DFT-r2SCAN predicts that substitutional Pd on the Ir site (PdIr) in Ta2NbIr (Fm-3m) (x_Pd = 12.5%) has a N(E) within ~0.4 eV of EF of 0.520 states/eV per atom. vdW-DF-C09 gives TaMoS3Se (P3m1) a N(E) within ~0.4 eV of EF of 0.353 states/eV per atom. r²SCAN+D4 predicts that a tetragonal AgGaS2(1 1 0) slab (18.0 Å thick) has a surface energy γ of 0.59 J/m2. DFT-PBEsol predicts that an AlB2-type ScB2(11-20) slab (P6/mmm) (4.7 Å thick) has a mean nearest-neighbour distance of 1.960 Å, a slab thickness d between the centres of the outermost atoms of 3.324 Å and a separation of the closest pair of atoms of 1.665 Å.